Computed values

Formula, Symmetry, System, Method, Remark, Result
La substituting for Si near the interface between Si4O5N2 and Si(001), -, "interface 2, depth 1.5 Å into a-Si4O5N2, CN(N) = 1, CN(O) = 3", HISS, one site in one model; the same calculation in HSE06 missed its lab check, defect level (0/-1) above E_V of silicon 0.76 eV
low quartz (silicon dioxide), -, "carbon-gallium pair (CO–GaSi), energetically preferred configuration in each charge state", hybrid DFT (HSE06), the pair may not be bound; depends on the cell's size; energies and stresses disagree on it; not checked against measurements, "relaxation volume ΔV_rel of the -2 charge state, Fermi energy at the valence band edge -4.8 Å^3; Ω_rel for q = -2 with E_F at the conduction-band minimum -38.5 Å^3"
rutile MgF2, P42/mnm, interstitial Ag, r²SCAN with HSE06 band edges, a lower state may be missing; an unsure finite-size correction; the guest may have taken a host atom's site; such peaks were too low in GaN, "E_em (radiative e⁻ capture, initial charge +2) 5.29 eV"
amorphous Ga-Zn oxide (Ga:Zn = 5:1), -, "O atom (bonded to 3 Ga; 2.84 Å from the defect) at interstitial H (charge -1; as a hydroxyl; nearest metals Ga at 2.5 Å, Ga at 2.8 Å, Ga at 2.8 Å, Ga at 2.8 Å and Zn at 3.2 Å)", DFT (r2SCAN), such values missed their lab check; a learned potential made the glass; metals trap two of the electrons, ¹⁷O C_Q 5.53 MHz; EFG asymmetry parameter η 0.25
reaction HCl* → Cl* + H* on Ni-terminated δ-Ni2Si(100) (axes b < a < c) precovered with 2.9 PF3 per nm², -, A = 1.05 nm², harmonic transition-state theory on rev-vdW-DF2, this method missed its lab check on clean surfaces' barriers; any barrier to entering the layer is left out, "base-10 logarithm of the reaction probability per incident gas molecule at 300 °C, if not blocked by the layer 0.0"
hydroxylated hexagonal La2O3(0001) at a coverage of 10.0 OH per nm², -, "band of the Hf-O stretch of OH bonded to Hf and two La (mixed with the skeletal bend at La bonded to eight O; one mode per cell) at the reacting site before the step O-HfCl3* + H2O → O-HfCl2(OH)* + HCl (earlier: HfCl4 binds at O-H and loses Cl as HCl), simulation cell of 1.2 nm²", DFT-PBEsol, "not checked against measurements; one of several forms of this termination; rough, from few k-points", in-plane IR intensity per cell (x + y) 120 km/mol
gaseous ZrF(OH)3, -, name: fluorotrihydroxozirconium, G0W0@ωB97X-D3(BJ)//ωB97X-D3(BJ), not checked against measurements, "binding energy of occupied level 1, counted from the highest, with levels of like energy grouped 11.6 eV; binding energy of occupied level 2, counted from the highest, with levels of like energy grouped 12.0 eV; binding energy of occupied level 3, counted from the highest, with levels of like energy grouped 12.6 eV; binding energy of occupied level 4, counted from the highest, with levels of like energy grouped 14.2 eV; binding energy of occupied level 5, counted from the highest, with levels of like energy grouped 14.6 eV; binding energy of occupied level 6, counted from the highest, with levels of like energy grouped 17.0 eV"
aluminum nitride (AlN), -, "boron-hydrogen pair (B_Al–H_i), charge 0, spin 1/2, about Cs symmetry, nucleus: Al with 4 N at 1.87 to 1.90 Å, 4.78 Å from the atom with the most spin, mean of 2 alike", hybrid DFT (HSE06), this charge is never the stable one, ²⁷Al quadrupolar coupling constant 2.12 MHz; EFG asymmetry parameter η 0.50; atomic spin population (Voronoi partitioning) 0.004 electrons; l = 0 projected spin population in the atom's PAW sphere 0.002 electrons; p contribution to the site's PAW-sphere spin magnetisation 0.002 electrons
NiAl, Pm-3m, "randomly placed Ru atoms on Ni sites, 2.8 per 100 lattice sites, or 6% of the Ni sites", DFT-PBEsol, -, typical d_NN(Ru–Ru) 4.51 Å; typical separation of Ru from its nearest Ni neighbour 2.85 Å; typical separation of Ru from its nearest Al neighbour 2.51 Å; typical d_NN(Ni–Ni) 2.84 Å; typical separation of Ni from its nearest Al neighbour 2.47 Å; typical d_NN(Al–Al) 2.84 Å
"tetragonal SrTiO3(001) (TiO2 termination), clean at the outset, carrying 7.4 adsorbed HBr per nm²", -, cell area 1.21 nm², r²SCAN+rVV10, "a rebuilt layer, which a real surface needn't reach", "mean length of the intact back bonds to Sr, Ti before the modification (surface O bonded to 1 H of the added atoms) 2.295 Å; mean length of the intact back bonds to Sr, Ti after the modification (surface O bonded to 1 H of the added atoms) 2.471 Å"
"hydroxylated wurtzite ZnO(0001), with 5.6 bridging OH per nm²", -, "surface Zn atom (bonded to 4 O, and to Cl of the adsorbate; 1.2 Å below the adsorbate-free surface's top heavy atom; one of 2 alike) beside reacted Cl2 (split into Cl (on Zn) and Cl (on O and Zn)), coverage 0.92 per nm²", r²SCAN ΔSCF on r²SCAN+rVV10 geometries, "its lab check passed, but had no case like this; the slab has an unscreened polarization field; the slab's own field lowers the top's lines by roughly 0.2 eV against the substrate's; its calibration, in a metal, may not carry over; other products may be lower", "Zn 2p3/2 binding energy (referenced to the vacuum level of the adsorbate-free surface, calibrated to one measured line) 1024.28 eV"
rutile stannic oxide, P42/mnm, "selenium atom occupying an oxygen lattice site (SeO), neutral, Se relaxed off-center, defect concentration 1 × 10²⁰ cm⁻³, directionally averaged", r²SCAN + T-matrix and Boltzmann transport, this method missed its lab check, suppression of the phonon thermal conductivity at 300 K 32 %; 1/κ_defective − 1/κ_pristine at 300 K 9.9 m K/kW
"boron-doped diamond (Fd-3m, 3.12% of C sites substituted, 5.5×10²¹ cm⁻³)", -, "without spin-orbit coupling, periodic arrangement of neutral dopant atoms, undoped bulk r2SCAN cell dimensions", HSE06 on r²SCAN geometries, not checked against measurements, number of free holes contributed by each dopant atom 1; calculated undoped band-gap energy E_g0 5.296 eV
2H-stacked WS2 (P63/mmc) in which antimony substitutes for 1% of the sulfur atoms (impurity density 3.7×10²⁰ cm⁻³), -, "neutral impurities arranged periodically in the bulk layered host, at the pure host's r2SCAN+rVV10 lattice constants", r²SCAN on r²SCAN+rVV10 geometries, the same calculation in HSE06 missed its lab check, "change in conductivity effective mass on including SOC (pristine host, rigid-band model, same hole density) 0.0 %"
MgZn3Se4, P-43m, "Sc on Zn's site, an ordered alloy", DFT (r2SCAN), -, "net atomic charge of Sc from Bader analysis, defect charge state +1 1.80 e"
pristine (110) facet of Cu, -, "ordered monolayer of the thiol C6H6S (R-SH → RS* + ½ H2, R = phenyl), surface density 4.46 molecules per nm², 2 in each cell", rev-vdW-DF2, without the metal adatoms that real thiolates bind, "average number of bonds between adsorbate and surface, N_b 2 per molecule; mean bond length between adsorbate S and surface Cu 2.27 Å"
pristine Ir(111) slab, -, "band of the antisymmetric Ge-H stretch of GeH3 bonded to Ir (one mode per cell) at the reacting site after the step GeH4 → GeH3* + H*, simulation cell of 1.0 nm²", rev-vdW-DF2, not checked against measurements; the product may have lower forms, IR band intensity per simulation cell (electric field along the surface normal) 0.0 km/mol
"fluorinated β-Ga2O3(010), with 11.6 F per nm²", -, "ligand transfer F* + SiCl(CH3)3 → Cl* + SiF(CH3)3, which hands Cl to a top Ga atom (originally bonded to 3 F and 2 O), 1.37 nm² cell", rev-vdW-DF2//r²SCAN+rVV10, "r2SCAN+rVV10 missed its lab check on barriers; the surface is metastable, as it has a lower form", activation barrier relative to the adsorbed state 0.66 eV; E_TS relative to the separated reactants -0.18 eV; energy barrier of the back reaction from the adsorbed products 1.24 eV
a single Zr adatom on Rh(110), -, -, DFT-PBEsol, -, nearest-neighbour distance to Rh at the saddle point for the most facile hop 2.37 Å; height above the topmost atom of the clean surface at the saddle point of the lowest-barrier hop 1.18 Å; Bader charge in the transition state (TS) of the easiest hop 1.32 e; magnitude of the adatom's Hirshfeld spin moment at the transition state of the lowest-barrier hop 0.00 μ_B
gaseous InCl2(PH3), -, name: dichloro(phosphine)indium, G0W0@ωB97X-D3(BJ)//ωB97X-D3(BJ), not checked against measurements, "binding energy of occupied level 7, counted from the highest, with levels of like energy grouped 12.0 eV; binding energy of occupied level 8, counted from the highest, with levels of like energy grouped 12.1 eV; binding energy of occupied level 9, counted from the highest, with levels of like energy grouped 14.1 eV; binding energy of occupied level 10, counted from the highest, with levels of like energy grouped 14.6 eV; binding energy of occupied level 11, counted from the highest, with levels of like energy grouped 15.4 eV; binding energy of occupied level 12, counted from the highest, with levels of like energy grouped 15.4 eV"
Ti2AlC, P63/mmc, "Sb migration by the vacancy mechanism, on Al's site, paired with a vacancy of Al", DFT (r2SCAN), this method missed its lab check, diffusion activation energy at constant vacancy concentration 0.65 eV
polar orthorhombic HfO2 (space group Pca2_1) with 3.12% of the cations replaced by Mg and 3.12% by W, -, "0 GPa, Hf30MgWO64 quasirandom supercell, single configuration", DFT-PBEsol, -, "ε_r^S (static, mean) 23.0; ε_a at fixed strain (static, long axis) 20.6; ε_22^S (static) 25.2; clamped static relative permittivity along the polar axis c 23.3"
"Si(110), with one H on each top Si atom", -, "etch step (*Si)(*SiH)2SiI + I(g) → (*SiH)2SiI2 + *Si• (I• breaking the Si-Si back bond), 1.25 nm² cell", transition-state theory on RPBE//r²SCAN+rVV10, r2SCAN+rVV10 missed its lab check on barriers; semilocal DFT tends to lower or remove radicals' barriers; without the halogen atom's spin-orbit coupling, "log10 of the gas-surface reaction rate per open site in s⁻¹ at 1 Torr and 25 °C, gas phase as the initial state -6.7; log10 of the gas-surface reaction rate per open site in s⁻¹ at 1 Torr and 250 °C, gas phase as the initial state -1.9; log10 of the gas-surface reaction rate per open site in s⁻¹ at 1 Torr and 600 °C, gas phase as the initial state 0.6"
"hydroxylated monoclinic HfO2(-111), with 2.3 terminal OH and 2.3 bridging OH per nm²", -, "band of the bend of CH bonded to two C and Ru (mixed with the C-C stretch of CH bonded to two C and Ru; the 2nd highest in wavenumber of 4 such; 2 modes per cell) at the reacting site after the step O-H* + Ru(EtCp)(dmpd) → O-Ru(EtCp)* + Hdmpd (dmpd = 2,4-dimethylpentadienyl), 1.3 nm² cell", r²SCAN+rVV10, such values missed their lab check in r2SCAN+rVV10; the product may have lower forms, intensity-weighted centroid of the harmonic frequencies 1222 cm⁻¹